| Compound | Space group | Case | observed | Theory | Result |
|---|---|---|---|---|---|
| ReRu | P3m1 | - | - | PET-OMat-S (machine-learned potential) | G_VRH 158.1 GPa; Young's modulus E in the Hill approximation 404.8 GPa; C11 500.8 GPa; C12 221.6 GPa; C13 186.0 GPa; C33 576.4 GPa |
| ordered W0.5Mo0.5N | P-3m1 | - | - | PET-OMat-S (machine-learned potential) | G_VRH 221.9 GPa; Young's modulus E in the Hill approximation 549.9 GPa; C11 567.3 GPa; C12 224.0 GPa; C13 216.1 GPa; C33 733.4 GPa |
| InP | P6_3mc | same cell size and shape as InAs | unstrained InP (F-43m): Young's modulus = 86 GPa; unstrained InP (zincblende, F-43m): shear modulus = 36.5 GPa (isotropic polycrystal average) | AM05 | G_VRH 29.40 GPa; Young's modulus E in the Hill approximation 69.11 GPa; C11 78.88 GPa; C12 18.26 GPa; C13 9.57 GPa; C33 86.81 GPa |
| ZrTiNbN3 | P3m1 | - | - | MACE-MPA-0 (machine-learned potential) | G_VRH 114.9 GPa; Young's modulus E in the Hill approximation 301.8 GPa; C11 411.6 GPa; C12 180.2 GPa; C13 215.8 GPa; C33 371.7 GPa |
| ZnSiP2 | I-42d | on the lattice of ZnGeP2 | - | CHGNet 0.3.0 (machine-learned potential) | G_VRH 10.32 GPa; Young's modulus E in the Hill approximation 28.37 GPa; C11 53.47 GPa; C12 35.67 GPa; C13 31.11 GPa; C33 41.25 GPa |
| MnFe2PdNi8 | Pmmm | - | - | MACE-MPA-0 (machine-learned potential) | G_VRH 96.69 GPa; Young's modulus E in the Hill approximation 248.6 GPa; ν_H 0.286; longitudinal wave velocity of the polycrystalline aggregate 6.053 km/s; polycrystalline transverse sound velocity 3.315 km/s; Debye temperature Θ_D from the average sound velocity 485.0 K |
| CoNiSnS4 | Cm | - | - | MACE-MPA-0 (machine-learned potential) | G_VRH 22.41 GPa; Young's modulus E in the Hill approximation 60.32 GPa |
| In3N2As | P3m1 | - | - | SevenNet-l3i5 (machine-learned potential) | G_VRH 25.21 GPa; Young's modulus E in the Hill approximation 69.09 GPa; C11 123.7 GPa; C12 69.31 GPa; C13 64.57 GPa; C33 155.9 GPa |
| YScInN3 | P3m1 | - | - | MACE-MPA-0 (machine-learned potential) | G_VRH 95.35 GPa; Young's modulus E in the Hill approximation 239.2 GPa; C11 326.1 GPa; C12 106.3 GPa; C13 80.55 GPa; C33 281.2 GPa |
| IrCu | P-6m2 | - | - | SevenNet-0 (machine-learned potential) | G_VRH 68.38 GPa; Young's modulus E in the Hill approximation 188.8 GPa; C11 405.0 GPa; C12 272.7 GPa; C13 177.2 GPa; C33 337.8 GPa |
| TiV3O8 | C2/m | - | - | SevenNet-l3i5 (machine-learned potential) | G_VRH 84.95 GPa; Young's modulus E in the Hill approximation 225.6 GPa; ν_H 0.328; longitudinal wave velocity of the polycrystalline aggregate 8.723 km/s; polycrystalline transverse sound velocity 4.412 km/s; Debye temperature Θ_D from the average sound velocity 674.1 K |
| zinc blende HfC | - | - | HfC (Fm-3m): shear modulus = 179 GPa (ceramic, 298 K, self-bonded sintered compact), Young's modulus = 464 GPa; HfC (cubic, Fm-3m): Poisson's ratio = 0.18 | SevenNet-0 (machine-learned potential) | G_VRH 33.64 GPa; Young's modulus E in the Hill approximation 94.41 GPa; C11 196.8 GPa; C12 145.3 GPa; C44 40.21 GPa; ν_H 0.403 |